Compound & Case & Functional & Remark & q(E$_F$ = E$_{VBM}$), 4H-SiC [e] & Equilibrium defect charge with E$_F$ aligned to the bottom of the conduction band of 4H-SiC [e] \\
\hline
O interstitial at SiO$_2$/4H-SiC interfaces on the two polar faces & 0.4 Å into the amorphous SiO2 from interface 2, the C face, (000-1), of 4H-SiC against SiO2, bonded to 1 C + 1 Si at charge +1, bonded to 3 Si at charge -2 & TASK & one site in one model; shallow levels aren't counted & 0.00 & -2 \\